First-principles data

With DD-r²SCANH with spin-orbit coupling, we obtain for triclinic Zn23Be2S24 [No. 1] a theoretical electronic band gap of 3.49 eV. Calculations on YZrRe3Os [R3m] with r2SCAN meta-GGA yield a net magnetization of 0.00 μB per atom. With r²SCAN+rVV10, we obtain for tetragonal Cd6Te5S [No. 113] a theoretical electronic band gap of 1.13 eV. With HSE06 hybrid DFT, we obtain for monoclinic TlAgV2O7 [No. 5] a net magnetization of 0.00 μB per atom. Calculations on H_i in rhombohedral LiAu14Zn10In3 [No. 146] with r2SCAN meta-GGA yield a binding energy of an extra hydrogen atom to the host lattice of -0.62 eV, a partial atomic volume of a single added H atom of 1.4 Å^3 and a difference in total cell magnetic moment (with minus without one interstitial H atom) of 0.00 Bohr magnetons. With r2SCAN meta-GGA, we obtain for rhombohedral Ti2ZnSb3 [No. 160] an incompressibility of 69 GPa. Calculations on TaPt2 [P-3m1] with r2SCAN meta-GGA yield a ΔEf of -0.18 eV per atom. With r2SCAN meta-GGA, we obtain for tetragonal Pt4In [No. 83] a Wulff-shape surface energy Σγ_hkl A_hkl/ΣA_hkl of 1.49 J/m2, an area fraction of the dominant facet family in the Wulff shape of 73 %, a particle flatness (Wulff model) of 1, a Wulff shape elongation of 1.01, a Wulff shape sphericity Ψ of 0.91 and a formation energy of a 5 nm nanoparticle of -0.134 eV per atom. Calculations on V_S⁰ in rhombohedral Li12Ge2S5 [No. 166] (S-rich limit) with r2SCAN meta-GGA yield a defect formation enthalpy ΔHf of 5.16 eV. As measured, AlN (hexagonal, P63mc) has a bulk modulus of 207.9 GPa. With DFT-LDA, we obtain for tetragonal AlN (aluminium nitride) [No. 136] an incompressibility of 198 GPa. With r²SCAN+rVV10, we obtain for cubic Cs3AsSe3 [No. 198] an incompressibility of 13 GPa. Calculations on pyrochlore dysprosium dititanate with HSE06 hybrid DFT (remark: 4f levels left out) yield a theoretical electronic band gap of 4.49 eV. With r2SCAN meta-GGA, we obtain for tetragonal Sr4CoNi3B4N4 [No. 111] an incompressibility of 120 GPa. With r2SCAN meta-GGA, we obtain for V_Ni⁰ in hexagonal Ti2Ni3Pd3 [No. 194] a change in total supercell magnetisation on introducing a vacancy of 0.00 Bohr magnetons. With r²SCAN+rVV10 with independent particles and G0W0's gap, where absorption reaches 1 per μm, we obtain for orthorhombic H2SiCO [No. 36] (gap: G0W0, wavelength: 193, thickness: 500) (remark: 0.49 eV above the gap) a photon energy at α = 1 × 10⁴ cm⁻¹ of 8.05 eV. Calculations on hexagonal CaSb2O6 (calcium metaantimonate) [No. 193] with r2SCAN meta-GGA yield a net magnetization of 0.00 μB per atom. With r2SCAN meta-GGA, we obtain for triclinic Ni2Pt3 [No. 2] a volume of 13.8 Å³/atom. With HSEsol, we obtain for monoclinic KBa11Mn23BP24 [No. 8] a density of 4.67 g/cc and a decomposition energy ΔEd (compound minus competing phases) of 34 meV atom⁻¹. With DFT (PBEsol), we obtain for orthorhombic Sc6Ta5Re3N16 [No. 38] a theoretical electronic band gap of 0.00 eV. In experiments on WO3 (P21/c), the density is 7.16 g/cm³ (crystalline, approximate) and the cohesive energy is 2439.8 kJ/mol (atomisation enthalpy at 298 K). Calculations on monoclinic WO3 (tungstic oxide) [No. 13] with r2SCAN meta-GGA yield a density of 4.48 g/cc, a decomposition energy ΔEd (compound minus competing phases) of 86 meV atom⁻¹ and a cohesive energy (E_coh) of 6.35 eV per atom. With r2SCAN meta-GGA, we obtain for monoclinic TaNb2O6 [No. 14] a ΔEf of -2.81 eV per atom. Calculations on the (100) monoclinic La3Ta3N8 surface [No. 7] with r2SCAN meta-GGA yield a surface formation energy of 1.31 J/m2. Calculations on hexagonal LuZr2TaPbC3 [No. 187] with r2SCAN meta-GGA yield an incompressibility of 159 GPa. With the study of doping limits (r²SCAN+rVV10, against HSE06's band edges), we obtain for tetragonal Cu2InAlTe4 [No. 82] a p-type pinning level E_pin − E_VBM of -0.28 eV and a CBM energy minus n-type Fermi-level pinning energy of 0.82 eV.